1. ZnSe(11-20) (R3m), 8.0 Å film: HISS calculated smallest direct gap 3.431 eV; vs expt.: bulk ZnSe (zincblende, F-43m): band gap = 2.7 eV (298 K)